DFT results

Calculations on Sn2Ni4Ca(101) (I4/mcm, no. 140) (t_film = 10.9 Å) with DFT (LDA) yield a theoretical energy gap of 0.00 eV.